First-principles data

When Sn on Cd's site in zinc-blende CdTe in F-43m (charge +2, atom: Te with 1 Sn at 2.81 Å and 3 Cd at 2.96 Å, 2.8 Å from the defect) is calculated with DFT (r2SCAN), the Bader charge of Te (ground state) is -0.52 e and the change in the Bader charge of Te (from the perfect crystal) is 0.08 e.

We ran DFT (r2SCAN) on a Ga atom (bonded to 4 O; 3.22 Å from the defect) at interstitial H (charge -1; as H on metal; nearest metals Ga at 1.6 Å, Ga at 2.7 Å, Ga at 3.2 Å, Ga at 3.2 Å and Zn at 3.4 Å) in amorphous Ga-Zn mixed oxide with a molar Ga-to-Zn ratio of 5:1 (remark: not checked against measurements; a learned potential made the glass; usually not the lowest form at this charge; includes a lasting rearrangement of the glass; without the cell's charged background, about 0.2 eV higher per unit of positive charge; with the core hole its sign may differ) and found that its initial-state Ga 1s binding-energy shift (relative to its element's mean in the defect-free film) is 0.15 eV and its initial-state Ga 1s binding-energy shift (relative to the same atom without the defect) is -0.01 eV.

We ran RPBE at r2SCAN's lattice on the Al-Al pair (Al_Si–Al_Si) in sinoite (disilicon dinitride oxide) (charge 0, C1 symmetry, local vibrational mode: the 2nd highest of 2, mainly a stretch of N-Al, in a phonon gap) (remark: its lab check passed, but had no case like this; may lie within the host's longitudinal optical band) and found that its harmonic wavenumber is 803 cm-1.

When an unsupported 1.11-nm-thick nanosheet with (001) faces, made of nickel monosilicide (NiSi) in Pnma, no. 62 (atomic layers: 16, termination: Si on Ni (both surfaces), as-cut outer layer spacing: 0.59 Å, adsorbate: O (ordered, top surface, 5.9 atoms/nm²), temperature: 300 K, current direction: [010], projection: atomic spheres) is calculated with DFT (r2SCAN), the share of the ballistic conductance (on the adsorbed O) is 1.2 %, the share of the ballistic conductance (layer 1 from the top, Si) is 1.3 %, the share of the ballistic conductance (layer 2 from the top, Ni) is 7.6 %, the share of the ballistic conductance (layer 3 from the top, Ni) is 7.2 %, the share of the ballistic conductance (layer 4 from the top, Si) is 1.5 % and the share of the ballistic conductance (layer 5 from the top, Si) is 2.2 %.